DFT results

compound & space group & method & ΔE_hull [meV/atom] & crystal binding energy relative to isolated atoms [eV atom⁻¹] & calculated density [g/cc] \\
\hline
C₂H₄N₁₂ & P2₁/c & r²SCAN+rVV10 & 494 & 4.23 & 1.74 \\